aluminum-doped SiGe (F-43m) with a dopant concentration of 7.3×10²⁰ atoms/cm³ (3.12% of the germanium replaced), non-SOC calculation, ordered alloy host at its undoped r2SCAN lattice constants, periodic neutral impurity array by LAK on r2SCAN geometries (remark: not checked against measurements) -> number of free holes per dopant 1